{"compound": "MgCd4Se2Te3", "space_group": "Cm", "method": "DFT (r2SCAN)", "electron effective mass m* [m_0]": 0.12}
{"compound": "dugganite-type Pb3Mn3P2TeO14", "system": "neutral Te antisite on the Pb site (Te(Pb)), 46-site supercell", "method": "DFT (r2SCAN)", "remark": "not the ground state", "calculated largest gap near EF [eV]": 1.966, "calculated HOMO-LUMO gap [eV]": 1.966}
{"compound": "rock salt InAs", "space_group": "Fm-3m", "system": "(1 1 0) face, 8.0 Å thick", "measured": "InAs (F-43m): work function = 4.9 eV (single crystal, (110) face, n-type)", "method": "vdW-DF-cx", "WF [eV]": 4.84}
{"compound": "B8 BaO", "system": "(11-20) face, 15.0 Å thick", "method": "SCAN+rVV10", "remark": "doubtful: it includes the strain energy of another functional's geometry", "surface energy σ [J/m2]": 0.83}
{"compound": "Ga6N5Sb", "space_group": "Pm", "method": "DFT-PBEsol", "electronic density of states near the Fermi level (within about 0.4 eV) [states/eV per atom]": 0.125}
{"compound": "Cr4VTe8", "space_group": "P-3m1", "method": "hybrid DFT (HSE06)", "electronic density of states near the Fermi level (within about 0.4 eV) [states/eV per atom]": 0.250, "spin polarization near the Fermi level [%]": 46.43, "largest single-site spin moment (m_max) [μB]": 3.357}
{"compound": "ScRh2Pt", "space_group": "P4/mmm", "system": "Hf substituting for Sc, 1 in 8", "method": "hybrid DFT (HSE06)", "electronic density of states near the Fermi level (within about 0.4 eV) [states/eV per atom]": 0.582}
{"compound": "BaPt2In", "space_group": "R-3m", "method": "SevenNet-0 (machine-learned potential)", "ΔHf [eV per atom]": -0.70}
{"compound": "InAlSe3", "system": "nanosheet", "method": "BLYP", "remark": "doubtful", "E_vac − E_CBM [eV]": 4.88}
{"compound": "CoPt2Cu", "system": "(110)-oriented film, ~8 Å thick, outermost Co replaced by Al", "method": "DFT-PBEsol", "WF [eV]": 5.13}
{"compound": "Heusler Co2MnGa", "system": "Lu-for-Mn substitution (Lu(Mn)), 1 out of 8", "method": "DFT-PBEsol", "electronic density of states near the Fermi level (within about 0.4 eV) [states/eV per atom]": 0.690, "spin polarization near the Fermi level [%]": 56.30, "net spin magnetization integrated over the cell [μB]": 28.52, "largest single-site spin moment (m_max) [μB]": 2.694}
{"compound": "Mg6In2N", "space_group": "Fm-3m", "method": "optB86b-vdW", "remark": "doubtful: it includes the strain energy of another functional's geometry", "ΔHf [eV per atom]": -0.30}
{"compound": "Zr4PdAg", "space_group": "P4/mmm", "system": "(1 0 1) face, 12.6 Å thick", "method": "DFT-PBEsol", "calculated VBM–CBM gap [eV]": 0.00}
{"compound": "La4YSe5", "space_group": "I4/m", "method": "SevenNet-l3i5 (machine-learned potential)", "VRH shear modulus G [GPa]": 28.18, "VRH Young's modulus [GPa]": 75.01, "elastic modulus C11 [GPa]": 156.3, "elastic modulus C12 [GPa]": 44.94, "elastic modulus C13 [GPa]": 20.64, "elastic modulus C33 [GPa]": 179.9}
{"compound": "ZrTiVN3", "space_group": "P3m1", "method": "DFT (LDA)", "remark": "doubtful: it includes the strain energy of another functional's geometry", "ΔHf [eV per atom]": -1.92}
{"compound": "ordered Sn0.5Ge6.5C", "space_group": "Cm", "system": "neutral vacant Ge site (Va(Ge)) (site 10 of 13), 48-site supercell", "method": "HISS", "electronic density of states near the Fermi level (within about 0.4 eV) [states/eV per atom]": 0.103}
{"compound": "Ca2LaYAl4Si4", "space_group": "C2/m", "method": "SevenNet-0 (machine-learned potential)", "cell volume per atom [Å³ per atom]": 22.1}
{"compound": "In2AlPAs2", "space_group": "P3m1", "system": "Sb-for-As substitution (Sb(As)) (site 3 of 4), 1 out of 16", "method": "DFT (r2SCAN)", "calculated largest gap near EF [eV]": 0.673, "calculated HOMO-LUMO gap [eV]": 0.673}
{"compound": "L12 Ni3Sn", "space_group": "Pm-3m", "system": "Ti substituting for Sn, 25% Ti", "method": "BLYP", "electronic density of states near the Fermi level (within about 0.4 eV) [states/eV per atom]": 0.729}
{"compound": "alpha-MnMoO4", "system": "Al-for-Mn substitution (Al(Mn)) (site 2 of 2), 25% Al substitution", "method": "DD-r²SCANH", "remark": "not the ground state", "calculated HOMO-LUMO gap [eV]": 1.763, "net spin magnetization integrated over the cell [μB]": 16, "largest single-site spin moment (m_max) [μB]": 4.319}
{"compound": "TiTaWMo", "space_group": "F-43m", "system": "Re substituting for Mo, 1 in 8", "method": "DFT-PBEsol", "electronic density of states near the Fermi level (within about 0.4 eV) [states/eV per atom]": 1.109}
{"compound": "Ag2Cu", "space_group": "P4/nmm", "system": "Pb-for-Ag substitution (Pb(Ag)) (13-fold site), 1 out of 16", "method": "DFT (r2SCAN)", "substitution energy E_sub [eV]": 0.46}
{"compound": "Y2RhSi2", "system": "(100) film, about 13 Å thick (on the ordered crystal's own axes)", "method": "AM05", "electronic density of states near the Fermi level (within about 0.2 eV) [states/eV per atom]": 0.682}
{"compound": "BaMnWO6", "space_group": "P312", "method": "DD-RSH-CAM", "calculated largest gap near EF [eV]": 4.339, "calculated HOMO-LUMO gap [eV]": 4.339, "largest single-site spin moment (m_max) [μB]": 3.288}
{"compound": "ordered YPTe0.25Se0.75", "space_group": "Cm", "method": "PET-MAD-S 1.6 (machine-learned potential)", "VRH shear modulus G [GPa]": 43.34, "VRH Young's modulus [GPa]": 108.8, "Γ-point frequency of the computational cell's topmost phonon branch [1/cm]": 356.9, "enthalpy of mixing ΔH_mix from the P21/m end members YPSe and YPTe [meV/atom]": 19.32, "VRH Poisson's ratio": 0.256, "longitudinal wave velocity of the polycrystalline aggregate [km/s]": 5.018}
{"compound": "Pd9GaSn2", "space_group": "I4mm", "system": "neutral vacant Pd site (Va(Pd)) (site 4 of 6), 24-site supercell", "method": "hybrid DFT (HSE06)", "electronic density of states near the Fermi level (within about 0.4 eV) [states/eV per atom]": 0.283}
{"compound": "TeSe2", "system": "Po substituting for Te in a sheet, 1 in 12", "method": "HSEsol", "remark": "doubtful: the cells may differ in a second way, such as a distortion that only some of them made, so their differences needn't come from the stated change", "ionization energy [eV]": 5.81}
{"compound": "K2MgGeSe4", "system": "(100) film, about 12 Å thick (on the ordered crystal's own axes)", "method": "vdW-DF", "ionization energy [eV]": 5.67}
{"compound": "Zr4In2N", "space_group": "I41/amd", "system": "(110) surface, 7.8 Å film", "method": "HISS", "WF [eV]": 3.53}
{"compound": "Ru2Ir2CuAl3", "space_group": "R-3m", "system": "(11-20) face, 6.3 Å thick", "method": "hybrid DFT (HSE06)", "WF [eV]": 4.92}
{"compound": "CdZn5S2Se4", "space_group": "P1", "system": "N-for-Se substitution (N(Se)) (site 2 of 4), 1 out of 8", "method": "hybrid DFT (HSE06)", "remark": "doubtful: it includes the strain energy of another functional's geometry", "substitution energy E_sub [eV]": 4.06}
{"compound": "LaZnSn", "space_group": "P63/mmc", "system": "Hf-for-La substitution (Hf(La)) (site 1 of 2), 1 out of 12", "method": "hybrid DFT (HSE06)", "substitution energy E_sub [eV]": 2.71}